Simulation summary

At the B2GP-PLYP-D3(BJ)//ωB97X-D3(BJ) level, the gas-phase dissociation S2 → S + S (parent molecule: disulfur) (remark: not checked against measurements) shows a bond dissociation energy (BDE) at 0 K of 4.35 eV. According to CCSD(T)//ωB97X-D3(BJ), the gas-phase dissociation SiH2(PMe3) → SiH(PMe3) + H (remark: not checked against measurements) has a bond dissociation energy (BDE) at 0 K of 3.22 eV. According to CCSD(T)//ωB97X-D3(BJ), the gas-phase dissociation SeHEt → SeEt + H (remark: not checked against measurements) has a bond dissociation energy (BDE) at 0 K of 3.21 eV. According to ωB97M-V//ωB97X-D3(BJ), the dissociation of gaseous Si(CF₃)Cl₂ into SiCl₂ and CF₃ (remark: not checked against measurements) has a bond dissociation energy (BDE) at 0 K of 1.62 eV. At the PBE0-D3(BJ)//ωB97X-D3(BJ) level, the gas-phase dissociation GaMe2(NSi2H6) → GaMe2 + NSi2H6 (remark: not checked against measurements) shows a bond dissociation energy (BDE) at 0 K of 4.16 eV. According to r2SCAN-D4//ωB97X-D3(BJ), the dissociation of gaseous PH₂(NCO) into PH₂ and NCO (remark: not checked against measurements) has a bond dissociation energy (BDE) at 0 K of 3.39 eV. At the ωB97M-V//ωB97X-D3(BJ) level, the gas-phase dissociation CrCl4 → CrCl3 + Cl (remark: not checked against measurements) shows a bond dissociation energy (BDE) at 0 K of 2.26 eV. At the ωB97M-V//ωB97X-D3(BJ) level, the dissociation of gaseous Ir(CO)(NH₃) into Ir(CO) and NH₃ (remark: not checked against measurements) shows a bond dissociation energy (BDE) at 0 K of 1.76 eV.